Q: What does the RPA on the bulk modulus (on r²SCAN's orbitals) give for rock-salt titanium monocarbide?
A: The bulk modulus K calculated within the RPA is 260 GPa.
As measured, TiC (Fm-3m) has a bulk modulus of 242 GPa (cubic, polycrystal, 293 K).